HSE06 on r²SCAN geometries predicts that a Ga atom (bonded to 4 O; 3.47 Å from the defect) at an O vacancy (charge 0; the missing O was bonded to 1 In and 2 Ga; nearest metals Ga at 1.4 Å, In at 1.7 Å, Ga at 2.6 Å, Ga at 3.5 Å and Ga at 3.5 Å) in non-crystalline In-Ga oxide of metal composition In:Ga = 1:5 (remark: such values missed their lab check; a learned potential made the glass; includes a lasting rearrangement of the glass) has a ⁷¹Ga C_Q of 12.0 MHz.
LAK on r²SCAN geometries predicts that a Ga atom (bonded to 5 O; to 4 O without the defect; 3.77 Å from the defect) at an O vacancy (charge 0; the missing O was bonded to 2 Ga and 1 Zn; nearest metals Ga at 1.5 Å, Ga at 1.6 Å, Zn at 2.4 Å, Zn at 3.1 Å and Ga at 3.2 Å) in amorphous Ga-Zn oxide (Ga:Zn = 2:1) (remark: such values missed their lab check; a learned potential made the glass) has a ⁷¹Ga C_Q of 17.8 MHz.